First-principles data

Compound & Symmetry & Method & Remark & Formation energy [eV per atom] \\
\hline
cubic V$_{6}$CuNi & Pm$\bar{3}$ & PET-OMat-S (machine-learned potential) & - & -0.06 \\
monoclinic Ag$_{3}$TlBi$_{2}$O$_{6}$ & C2/m & r2SCAN+D4 & - & -0.73 \\
monoclinic Ge$_{5}$S$_{2}$SeTe$_{2}$ & C2/m & SOGGA & doubtful: it includes the strain energy of another functional's geometry & -0.15 \\
orthorhombic Ca$_{2}$AsN$_{3}$ & Cmc2$_{1}$ & DFT (r2SCAN) & - & -0.79 \\
trigonal In$_{2}$AlSb$_{3}$ & P3m1 & r2SCAN+SOC & - & -0.24 \\
trigonal ZrWAlC & P$\bar{3}$m1 & DFT (LDA) & - & -0.36 \\
MgAl2Se4 & Cccm & MACE-MPA-0 (machine-learned potential) & - & -0.86 \\
monoclinic Hf$_{2}$ZrVN$_{2}$ & Pm & DFT-PBEsol & - & -1.23 \\
trigonal TiVInC & P$\bar{3}$m1 & DFT (LDA) & doubtful: it includes the strain energy of another functional's geometry & -0.59 \\
monoclinic Mg$_{2}$ZrS$_{3}$O & Cm & DFT-PBEsol & - & -1.75 \\
rhombohedral NaNbSe$_{3}$ & R$\bar{3}$ & SOGGA11 & - & -0.78 \\
tetragonal Sr$_{2}$IrAuC & P4/mmm & DFT (r2SCAN) & - & -0.49 \\
orthorhombic ScTaN$_{2}$O & Pmc2$_{1}$ & DFT (r2SCAN) & - & -2.06 \\
tetragonal Sr$_{2}$ScTaO$_{6}$ & I4/m & BEEF-vdW & - & -3.29 \\
orthorhombic TiMo$_{5}$CuAg & Pmm2 & hybrid DFT (HSE06) & doubtful: it includes the strain energy of another functional's geometry & 0.33 \\
orthorhombic Ta$_{6}$Cd$_{3}$Ag & Amm2 & WC & - & 0.14 \\
L12 MnNi$_{3}$ & Pm$\bar{3}$m & DFT (LDA) & doubtful: it includes the strain energy of another functional's geometry & 0.00 \\
orthorhombic MgHgO$_{2}$ & Pmmn & DFT-PBEsol & - & -1.46 \\
triclinic MgZnSn$_{2}$P$_{3}$Sb & P1 & DFT (r2SCAN) & - & -0.26 \\
In3Al2P4Sb & R3m & WC & - & -0.23 \\
tetragonal Ti$_{2}$CuAl$_{8}$ & P4/mmm & SCAN & doubtful: it includes the strain energy of another functional's geometry & -0.32 \\
orthorhombic Pt$_{4}$ZnCuAl$_{2}$ & Cmmm & DFT (LDA) & doubtful: it includes the strain energy of another functional's geometry & -0.78 \\
tetragonal BeZnPb$_{2}$N$_{4}$ & I$\bar{4}$ & PET-MAD-S 1.6+D3(BJ) (machine-learned potential) & - & 0.17 \\
orthorhombic Hf$_{5}$TiIn$_{2}$ & C222 & DFT (r2SCAN) & - & -0.17 \\